According to r2SCAN-D4//ωB97X-D3(BJ), gaseous AsMe2 (name: dimethylarsenic) has an adiabatic ionization energy of 7.95 eV.
At the r2SCAN-D4//PBE0-D3(BJ) level, the gas-phase reaction Zr(OMe)3(OEt) → Zr(OMe)3 + OEt (remark: not checked against measurements) shows a bond dissociation enthalpy at 298 K of 443.1 kJ/mol.